Within r²SCAN+rVV10, HfSe₃ (#11) is found to have an electron mass (at 2° from a) of 0.13 m_e, an electron mass (at 2° from the normal to the ab plane) of 4.2 m_e and an electron mass (along b) of 7.9 m_e. Li₆Nd(BO₃)₃ (#14) was studied in r2SCAN meta-GGA, where its electron mass (at 11° from [10−1]) equals 0.53 m_e, its electron mass (at 6° from [101]) equals 0.78 m_e and its electron mass (along b) equals 1.1 m_e. Na₄Rh₃IrS₈ (#166) was studied in r2SCAN meta-GGA, where its electron mass (in the ab plane) equals 0.40 m_e and its electron mass (along c) equals 0.73 m_e. TlMnMoF₆ (#163) was studied in r²SCAN+U, where its electron mass (in the ab plane) equals 0.99 m_e and its electron mass (along c) equals 1.0 m_e. Within r2SCAN meta-GGA, K₃TiO₃(NH₂) (#2) is found to have an electron mass (at 17° from [1−10]) of 0.53 m_e, an electron mass (at 7° from [110]) of 0.57 m_e and an electron mass (at 16° from the normal to the ab plane) of 0.61 m_e. Rb₂SnI₂Cl₂ (#139) was studied in r²SCAN+rVV10, where its electron mass (in the ab plane) equals 0.24 m_e and its electron mass (along c) equals 2.8 m_e. Within r²SCAN+rVV10, C12H8F2N2O2 (P-1) is found to have an electron mass (at 5° from [110]) of 2.9 m_e and an electron mass (at 14° from a) of 22 m_e. Within r2SCAN meta-GGA, CuU₃O₁₀ (#2) is found to have an electron mass (along c) of 3.2 m_e. Within r²SCAN+rVV10, Cs₃Y₂NpTe₆ (#12) is found to have an electron mass (along b) of 0.44 m_e, an electron mass (along a) of 0.45 m_e and an electron mass (normal to the ab plane) of 0.63 m_e. Within r²SCAN+rVV10, C₃₂H₂₄Cl₂Cu₂N₄O₆ (#2) is found to have an electron mass (at 4° from [10−1]) of 32 m_e. Within r²SCAN+rVV10, MnAl₂Te₄ (#121) is found to have an electron mass (in the ab plane) of 0.85 m_e and an electron mass (along c) of 0.47 m_e. C₁₅H₁₃Cl₂NOS (#2) was studied in r²SCAN+rVV10, where its electron mass (at 10° from [11−1]) equals 1.8 m_e, its electron mass (at 28° from [101]) equals 3.9 m_e and its electron mass (at 25° from the normal to the ac plane) equals 9.1 m_e. Within r²SCAN+U, ZnMnWO6 (P42nm) is found to have an electron mass (in the ab plane) of 1.4 m_e and an electron mass (along c) of 2.4 m_e. Ac₂PH₂Br (#164) was studied in r2SCAN meta-GGA, where its electron mass (in the ab plane) equals 0.38 m_e and its electron mass (along c) equals 0.47 m_e. HoErNCl₃ (#12) was studied in r²SCAN+rVV10, where its electron mass (along b) equals 0.86 m_e, its electron mass (at 14° from a) equals 1.4 m_e and its electron mass (at 14° from the normal to the ab plane) equals 4.3 m_e. Within r²SCAN+rVV10, Rb₄Ag₂SbP (#38) is found to have an electron mass (along a) of 0.24 m_e, an electron mass (along b) of 0.62 m_e and an electron mass (along c) of 0.86 m_e.